Mo(acac)3 adsorbed on Mo(110) precovered with 4.6 CH3 per nm² (1.75 nm² cell, acac: acetylacetonate) was studied in RPBE//rev-vdW-DF2 (remark: the same calculation in rev-vdW-DF2 missed its lab check on clean surfaces), where its E$_{ads}$ (negative if bound) equals 1.99 eV and its ΔΔE_ads vs. clean surface (positive = weaker binding) equals 3.98 eV.
the cyclo-CH(CH$_{2}$CH$_{3}$)CH$_{2}$CH$_{2}$CH$_{2}$CH$_{2}$ adsorption structure on Ir(100) was studied in optB88-vdW//rev-vdW-DF2 (remark: the same calculation in rev-vdW-DF2 missed its lab check), where its E$_{ads}$ (negative if bound) equals -1.03 eV and its ΔE$_{form}$ (ref. CH$_{4}$(g) and H$_{2}$(g)) equals 3.63 eV.
Within r2SCAN+rVV10//rev-vdW-DF2, RuF₅* on B-precovered Ru(0001), 23.6 B nm⁻² (simulation cell of 1.02 nm² in the surface plane) (remark: the same calculation in rev-vdW-DF2 missed its lab check on clean surfaces; the surface itself rearranges; the layer rearranges into a higher form than its reference, and a lower one may exist; an adsorbed state may be short-lived; it may split as it lands; the layer has a lower arrangement that the search missed; the search may have missed a lower arrangement of the layer) is found to have an E$_{ads}$ (negative if bound) of -5.48 eV and a ΔΔE_ads vs. clean surface (positive = weaker binding) of -0.57 eV.
Within ωB97M-V//r2SCAN+rVV10, SiH$_{2}$I$_{2}$ on Si(100)-(2×1) where every dimer carries one NH$_{2}$ on one atom and one H on the other, the NH$_{2}$ always on the same side of the row (adsorbed as the whole molecule, 0.85 per square nanometre) (remark: not checked against measurements; at best metastable, as a reacted form is lower in r2SCAN+rVV10) is found to have an adsorption energy E$_{ads}$ (negative = exothermic) of -0.63 eV.
Within RPBE-D3//r2SCAN+rVV10, SiMe3Cl adsorbed on fluorinated α-Al2O3(0001), with 5.1 terminal F and 5.1 bridging F per nm² (adsorbed as the whole molecule, 0.73 per square nanometre) (remark: not checked against measurements) is found to have an adsorption energy E$_{ads}$ (negative = exothermic) of -0.63 eV.